Computed values

Calculations on Fe$_2$As (diiron arsenide) (P4/nmm) with r2SCAN meta-GGA yield a DOS near E$_F$ (about ±0.2 eV) of 0.757 states/eV per atom, a degree of spin polarisation around E$_F$ of -32.68 % and a largest atomic spin magnetic moment of 2.745 Bohr magnetons. In experiments on it, the ordered moment is 2.05 μB (for Fe, 290 K, Fe II site). Calculations on rocksalt aluminium arsenide(001) surface (13.3 Å thin film) with PBE+D3(BJ) yield a DOS near E$_F$ (about ±0.2 eV) of 0.418 states/eV per atom. With r2SCAN+rVV10, we obtain for Pd4Se (P-421c) a DOS near E$_F$ (about ±0.2 eV) of 0.454 states/eV per atom. With GGA-PBE, we obtain for PtNiSi$_2$(010) surface (Pmc2$_1$) (17.6 Å thin film) a DOS near E$_F$ (about ±0.2 eV) of 0.443 states/eV per atom.